crystal & symmetry & case & theory & remark & result \\
\hline
BTeF & P3m1 & - & rev-vdW-DF2 & - & bulk elastic modulus 29 GPa \\
CdScInO$_{4}$ & No. 74 & - & r2SCAN & - & mean high-frequency relative permittivity 4.219; orientationally averaged refractive index in the long-wavelength limit 2.054 \\
TiAgF6 & P-1 & +0.5% biaxial strain in the (001) plane & r2SCAN & - & highest spin magnetic moment among all atomic sites 0.648 μB \\
KCaBiI$_{6}$ & No. 149 & +1.6% biaxial strain in the (0001) plane, other dimensions held & r2SCAN+D3(BJ)-ATM & - & mean high-frequency relative permittivity 3.762; orientationally averaged refractive index in the long-wavelength limit 1.940; extraordinary minus ordinary refractive index -0.138 \\
Zr$_{3}$AgZn$_{2}$ & No. 123 & -0.8% biaxial strain in the (001) plane & r2SCAN+rVV10 & - & volume per atom 18.7 Å³/atom \\
TiTaW$_{6}$ & No. 38 & - & HSE06 & - & bulk elastic modulus 282 GPa \\
BeHgS$_{2}$ & No. 115 & - & DD-RSH-CAM & - & computed E$_{g}$ 2.29 eV \\
Ba2BiSbO6 & R-3 & on the lattice of Sr2BiSbO6 & SevenNet-0 (machine-learned potential) & without LO-TO splitting & ω$_{max}$(Γ) 701 cm^-1 \\